Calculated properties

formula & symmetry & case & theory & remark & electron affinity [eV] \\
\hline
TiS₂ & P6₃mc & freestanding sheet, 1 monolayer & HSE06+D3 & - & 5.49 \\
(100)-oriented MgPb₄Se₅ surface & C2/m & d_slab = 18.3 Å & r²SCAN & - & 3.38 \\
(100)-oriented layered perovskite NaLaTiO₄ surface & - & d_slab = 7.5 Å & AM05 & - & 1.78 \\
(111)-oriented Na₂PdH₆ surface & Fm-3m & d_slab = 8.3 Å & HSE12s & - & 2.11 \\
(100)-oriented AuGaSe₂ surface & Pna2₁ & d_slab = 10.1 Å & r²SCAN & doubtful: this method may have relaxed the cell to another structure than the given one & 4.65 \\
Bi₃Sb₃S₄Te₅ & P1 & freestanding sheet, 1 monolayer & sX-LDA & doubtful & 4.60 \\
(100)-oriented CsRbCaCl₄ surface & I4mm & d_slab = 13.3 Å & vdW-DF-C09 & - & 1.01 \\
(11-20)-oriented Al₅P₂AsSb₂ surface & R3m & d_slab = 4.1 Å & r²SCAN & - & 3.66 \\